First-principles data

1. Y3CuAg2In3 (P-62m), (11-21) surface: RPBE RPBE molecular adsorption energy of N2 -0.34 eV
2. CoLaSi (P4/nmm): r²SCAN+rVV10 E_form -0.65 eV per atom